DFT results

a regular N atom (as a self-trapping site) near the interface of SiO2 on Si3N4 (3.1 Å into the amorphous Si3N4 from interface 1, at a site bonded to 3 Si) was studied in DFT (r2SCAN) (remark: one site in one model; the same calculation in HSE06 missed its lab check), where its effective Hubbard correlation energy U of the defect at charge -1 equals 0.68 eV.
Within TASK, hydrogen interstitial near the heterointerface of an amorphous Al$_2$O$_3$ film on amorphous Si$_3$N$_4$ (on the a-Si$_3$N$_4$ side, 1.1 Å from interface 2, bonds: 1 O at charge +1, 1 Al and 1 Si at charge -1) (remark: one site in one model; its depth differs with its charge; the same calculation in HSE06 missed its lab check) is found to have an effective Hubbard correlation energy U of the defect at charge 0 of -0.96 eV.
interstitial O in amorphous In-Zn oxide (In:Zn = 1:1) (at a site where it rests at charge 0 as a peroxide ion, with O bonded to Zn at 1.99 Å, Zn at 2.16 Å, In at 2.21 Å, and O bonded to Zn at 2.12 Å, Zn at 2.19 Å, In at 2.30 Å) was studied in DD-PBE0 (remark: a learned potential made the glass; not checked against measurements, and a related check on crystals missed; a single hole may be bound too weakly; one site in one model; includes a lasting rearrangement of the glass), where its effective correlation energy U equals -0.69 eV.
an O vacancy near the interface of HfO2/SiO2 on Si(001) (model 2) (0.6 Å into amorphous SiO$_2$ from interface 3 (second SiO$_2$/HfO$_2$ interface), site bonded to 1 Hf and 1 Si) was studied in TASK (remark: one site in one model; a nearby site is lower; a lower state of another sort isn't counted; the same calculation in HSE06 missed its lab check), where its effective Hubbard correlation energy U of the defect at charge +1 equals 0.03 eV.
N substituting for Si near the interface between SiO$_2$ and Si(001) (site with 4 bonded Si neighbours, 1.4 Å into Si from interface 2) was studied in HISS (remark: one site in one model; the same calculation in HSE06 missed its lab check), where its effective Hubbard correlation energy U of the defect at charge 0 equals 0.98 eV.
Within hybrid DFT (HSE06), an O vacancy near the interface of SiO$_2$ on the polar faces of Al$_{0.25}$Ga$_{0.75}$N (5.6 Å into amorphous SiO$_2$ from interface 1 (metal-polar Al$_{0.25}$Ga$_{0.75}$N(0001)/SiO$_2$), site bonded to 2 Si) (remark: one site in one model; not converged with the cell's size; this method missed its lab check) is found to have an effective Hubbard correlation energy U of the defect at charge +1 of 0.05 eV.
Within HISS, zinc substituting for hafnium near the interface of amorphous HfO$_2$ on amorphous InGa$_3$Zn$_2$O$_8$ (1.3 Å from interface 2 in a-HfO$_2$, coordinated by 6 O) (remark: one site in one model; involves a charge at which the stack's own anions bond to each other; not converged with the cell's size; a broken-symmetry spin state; the same calculation in HSE06 missed its lab check) is found to have an effective Hubbard correlation energy U of the defect at charge +1 of -2.47 eV.
oxygen at an interstitial site near the junction of monoclinic-phase ZrO$_2$(001) and amorphous SiO$_2$ (2.4 Å into the monoclinic ZrO2 from interface 1, bonded to 1 O at charge +2, bonded to 1 Si + 1 Zr at charge -2) was studied in TASK (remark: one site in one model; the defect moves or rebonds away from this site; the same calculation in HSE06 missed its lab check), where its effective Hubbard correlation energy U of the defect at charge 0 equals 1.63 eV and its effective Hubbard correlation energy U of the defect at charge -1 equals -0.67 eV.
O_i in a-In-Zn-O (In:Zn = 2:1) (site where it relaxes to a peroxide ion in the 0 charge state, with one O coordinated to In at 2.11 and 2.23 Å and the other to Zn at 1.97 Å and In at 2.20 Å) was studied in hybrid DFT (HSE06) (remark: a learned potential made the glass; not checked against measurements, and a related check on crystals missed; a single hole may be bound too weakly; one site in one model; includes a lasting rearrangement of the glass), where its effective correlation energy U equals -0.55 eV.
self-trapped holes (a peroxide at charge +2) in amorphous In-Ga oxide (In:Ga = 1:5) (in a few-Å radius around an O site at the VB edge, original nearest neighbors Ga 1.85 Å, Ga 1.90 Å, In 2.23 Å) was studied in hybrid DFT (HSE06) (remark: a learned potential made the glass; not checked against measurements, and a related check on crystals missed; a single hole may be bound too weakly; one site in one model), where its effective correlation energy U equals -0.60 eV.
Within HISS, interstitial C near the interface of nitrided SiO$_2$ on 4H-SiC(11$\bar{2}$0) (interface 2, 0.1 Å into a-SiO$_2$, bonds to 1 H + 1 N + 1 Si (q = +2) and to 1 O + 2 Si (q = -2)) (remark: one site in one model; includes a wider rearrangement of the stack; its rebonding leaves an atom further out short of a bond; the defect moves or rebonds away from this site; the same calculation in HSE06 missed its lab check) is found to have an effective Hubbard correlation energy U of the defect at charge 0 of 3.88 eV.
oxygen interstitial near the heterointerface of an amorphous HfO$_2$ film on amorphous InGaZnO$_4$ (on the a-InGaZnO$_4$ side, 4.5 Å from interface 2, bonds: 2 O at charge +2, 1 In and 2 Zn at charge -2) was studied in DFT (r2SCAN) (remark: one site in one model; the defect moves or rebonds away from this site; not converged with the cell's size; its depth differs with its charge; the same calculation in HSE06 missed its lab check), where its effective Hubbard correlation energy U of the defect at charge -1 equals 0.13 eV.
a single Ge vacancy in the near-interface region of GeO$_2$ on (001)-oriented Ge (site with 4 bonded Ge neighbours, 3.5 Å into Ge from interface 1) was studied in TASK (remark: one site in one model; a nearby site is lower; a lower state of another sort isn't counted; not converged with the cell's size; the same calculation in HSE06 missed its lab check), where its effective Hubbard correlation energy U of the defect at charge 0 equals 0.16 eV, its effective Hubbard correlation energy U of the defect at charge -1 equals 0.53 eV and its effective Hubbard correlation energy U of the defect at charge -2 equals 0.48 eV.
Within DFT (r2SCAN), a Ga vacancy near the interface of HfO2 on GaN(0001) (3.5 Å into the GaN from interface 1, the Ga face, (0001), of GaN against HfO2, at a site bonded to 4 N) (remark: one site in one model; a broken-symmetry spin state; the same calculation in HSE06 missed its lab check) is found to have an effective Hubbard correlation energy U of the defect at charge -1 of 0.66 eV.
the Al_Si substitutional defect near the Si$_3$N$_4$/Al$_{0.25}$Ga$_{0.75}$N interface, polar-face model (1.7 Å into amorphous Si$_3$N$_4$ from interface 1 (metal-polar Al$_{0.25}$Ga$_{0.75}$N(0001)/Si$_3$N$_4$), site bonded to 4 N) was studied in TASK (remark: one site in one model; involves a charge at which the stack's own anions bond to each other; the same calculation in HSE06 missed its lab check), where its effective Hubbard correlation energy U of the defect at charge 0 equals 0.80 eV.
Within HISS, interstitial H near the interface of amorphous Al2O3 on bixbyite In2O3(001) (2.6 Å into the bixbyite In2O3 from interface 2, bonded to 1 O at charge +1, bonded to 1 In at charge -1) (remark: one site in one model; the same calculation in HSE06 missed its lab check) is found to have an effective Hubbard correlation energy U of the defect at charge 0 of -3.44 eV.